Computed values

| Formula | System | Theory | Remark | Result |
|---|---|---|---|---|
| clean (110) surface of GaAs | surface As atom (bonded to 3 Ga, and to Ti of the adsorbate; 0.2 Å below the adsorbate-free surface's top heavy atom) beside the adsorbed product of the step Ti(NMe2)4 → Ti(NMe2)3* + NMe2*, coverage = 0.74/nm2 | HSE06 ΔSCF on r²SCAN+rVV10 geometries | its lab check passed, but had no case like this; the product may have lower forms | XPS chemical shift of As 3d5/2 from the substrate component 0.05 eV |
| hydroxylated monoclinic HfO2(-111), with 2.3 terminal OH and 2.3 bridging OH per nm² | O atom (bonded to C, and to Hf of the surface; one of 3 alike) of intact adsorbed dicobalt hexacarbonyl tert-butylacetylene, coverage 0.76 per nm² | r²SCAN+rVV10 | - | internuclear distance of the oxygen-carbon bond 1.15 Å; d(O–Hf_surf) 2.62 Å; height above the topmost non-hydrogen atom of the adsorbate-free surface 0.9 Å |
| 4H-carborundum | silicon-site vanadium next to a carbon vacancy defect, 4H polytype, charge -2, spin 1/2, on the hexagonal site of C and the quasi-cubic site of Si, about Cs symmetry, nucleus: V with 3 C at 2.12 to 2.26 Å and 3 Si at 2.49 to 2.59 Å, part of the defect and with the most spin | HSE06 | not checked against measurements | C$_Q$(⁵¹V) 6.68 MHz; electric field gradient asymmetry parameter 0.67 |
| amorphous In-Zn mixed oxide with a molar In-to-Zn ratio of 1:2 | Zn atom (bonded to 4 O; 3.43 Å from the defect) at an O vacancy (charge 0; the missing O was bonded to 4 Zn; nearest metals Zn at 1.6 Å, Zn at 1.7 Å, Zn at 1.8 Å, Zn at 2.4 Å and Zn at 3.4 Å) | r²SCAN | such values missed their lab check; a learned potential made the glass | zinc-67 quadrupolar coupling C_Q -23.6 MHz; quadrupolar asymmetry parameter η$_Q$ 0.33 |
| the reaction Mo(PhMe)2* + O* → Mo(cyclo[C(CH2)CHCHCHCHCH])(PhMe)* + OH* on Mo(110) precovered with 9.1 O per nm² | 1.75 nm² cell | optB88-vdW//rev-vdW-DF2 | the same calculation in rev-vdW-DF2 missed its lab check on clean surfaces' barriers; includes a transfer of charge that depends on the cell, and is probably overstated; the barrier may be too high, as the path starts above the reactants' lowest state | transition-state energy relative to the separately adsorbed reactants 2.09 eV |
| Ta$_3$N$_5$ with an amorphous structure | reaction Ta-N + H2S → Ta-SH + H-N of one molecule with one Ta-N bond, for cleavage of one 2.06 Å bond selected for a low transition-state energy, where the attacked Ta has 6 N neighbors and the departing N has 3 Ta neighbors, with angles of 100° and 144° to the bond at that N | r²SCAN+rVV10 | this method missed its lab check on reaction energies; a learned potential made the glass; other bonds change too; the search is unsure in glasses with a metal; the molecule falls apart with no barrier; includes a lasting rearrangement of the glass; the search may have missed a lower form | energy of reaction from the separated gas molecule and glass, negative when energetically favored 0.55 eV |
| amorphous Ga-Zn mixed oxide with a molar Ga-to-Zn ratio of 1:1 | H atom (neighbours Ga at 1.56 Å (which has 2 O), Ga at 1.96 Å (4 O); nearest O at 2.30 and 2.50 Å) at an O vacancy with one H 2.5 Å away (charge 0; as H on metal; the missing O was bonded to 1 Ga and 2 Zn; the metals nearest to the vacant site are Ga at 1.6 Å, Zn at 1.7 Å, Zn at 2.3 Å, Ga at 3.2 Å and Ga at 3.4 Å) | HSE06 on r²SCAN geometries | not checked against measurements; a learned potential made the glass; this form is never the stable one in HSE06 | ¹H Fermi contact hyperfine coupling 150 MHz; smallest-magnitude eigenvalue of the ¹H hyperfine matrix 148 MHz; intermediate-magnitude principal value of the ¹H hyperfine tensor 150 MHz; largest-magnitude eigenvalue of the ¹H hyperfine matrix 153 MHz |
| RuO4 adsorbed on Ru/Si-terminated CsCl-type RuSi(110) precovered with 4.1 N(CH3)2 per nm² | lateral cell area: 0.97 nm² | r²SCAN+rVV10//rev-vdW-DF2 | the same calculation in rev-vdW-DF2 missed its lab check on clean surfaces; the surface itself rearranges; the layer rearranges into a higher form than its reference, and a lower one may exist; an adsorbed state may be short-lived | adsorption energy E$_{ads}$ (negative = bound) -4.77 eV; weakening of adsorption relative to the clean surface (positive if weaker) 0.67 eV |
| interstitial Be in fluorinated silica glass (SiOF) containing 7% F | charge state q = +2, electron chemical potential at midgap, average over the cells' most stable sites | r²SCAN | not checked against measurements; the glass is a bond-switching model | E$_{sol}$ (ref. bulk Be) 1.45 eV; formation energy with μ_Be set to the energy of an isolated Be atom -2.34 eV |
| cassiterite (tin(IV) oxide) | tin-site gallium next to tin-site gallium, energetically preferred configuration in each charge state | HSE06 | the supercell may bias an open shell's anisotropy; not checked against measurements | ΔE^f (q = -1, E$_F$ = E$_v$, hydrostatic, ΔV/V$_0$ = -1.5%) -144 meV; ΔE^f (q = -1, E$_F$ = E$_v$, hydrostatic, ΔV/V$_0$ = +1.5%) 129 meV; strain-induced shift in formation energy under -2% in-plane biaxial strain on (001), q = -1, E$_F$ = E$_{VBM}$ -161 meV; strain-induced shift in formation energy under +2% in-plane biaxial strain on (001), q = -1, E$_F$ = E$_{VBM}$ 73 meV; change in defect formation energy at -1% strain under uniaxial stress along [100], charge state -1, Fermi level at the VBM -11 meV; change in defect formation energy at +1% strain under uniaxial stress along [100], charge state -1, Fermi level at the VBM 14 meV |
| amorphous phase of In-Ga-Zn-O with 2:1:1 cation stoichiometry | In atom (bonded to 7 O at 2.07 to 2.44 Å), no defects, quench #8 | HSE06 on r²SCAN geometries | such values missed their lab check, which had only other elements; a learned potential made the glass; the sign means little, as η is near 1 | ¹¹⁵In nuclear quadrupole coupling constant (C_Q) -268 MHz |
| amorphous Ga-Zn mixed oxide with a molar Ga-to-Zn ratio of 1:5 | O atom (bonded to 1 Ga and 3 Zn; 3.59 Å from the defect) at an O vacancy (charge +2; the missing O was bonded to 4 Zn; nearest metals Zn at 2.0 Å, Zn at 2.2 Å, Zn at 2.6 Å, Zn at 2.9 Å and Zn at 3.3 Å) | HSE06 on r²SCAN geometries | such values missed their lab check; a learned potential made the glass | ¹⁷O quadrupole coupling C_Q (eQV_zz/h) 1.87 MHz |